Within r2SCAN+rVV10, an N atom (bonded to 2 C and Si, and to Zr of the surface; one of 2 alike) of intact adsorbed SiMe2(NMe2)2 on pristine monoclinic ZrO₂(1̄11) (surface coverage 0.75 nm⁻²) is found to have a shortest bond length N-C of 1.48 Å, a longest bond length N-C of 1.49 Å, a bond length N-Si of 1.80 Å, a bond length N-Zr (to the surface) of 2.54 Å and a height above the adsorbate-free surface's top heavy atom of 1.7 Å.
Within rev-vdW-DF2, CNH2 adsorbed on Ru(0001) is found to have a net Bader charge on the adsorbate of -0.36 e, a work function change on adsorption (one adsorbate per 1.02 nm²) of -0.75 eV and a highest harmonic wavenumber of the adsorbate of 3448 cm-1.
Within DFT-r2SCAN, Ga-doped wurtzite Al₀.₇₅Sc₀.₂₅N with Ga on 8.33% of cation sites ((0001) film, εxx = εyy = -1%, single SQS cell (Al₃₂Sc₁₂Ga₄N₄₈), lowest unconstrained switching pathway found, 48 f.u. switched) (remark: not checked against measurements) is found to have a switching barrier of 83.0 meV per formula unit.
Within DFT-r2SCAN, Ni on the La site in hexagonal La₂O₃ (No. 164) is found to have a Bader charge of the Ni atom (defect charge +3) of 1.45 e, a Bader charge of the Ni atom (defect charge 0) of 1.29 e, a Bader charge of the Ni atom (defect charge -1) of 1.22 e, a Bader charge of the Ni atom (defect charge -2) of 0.63 e and a Bader charge of the Ni atom (defect charge -3) of 0.16 e.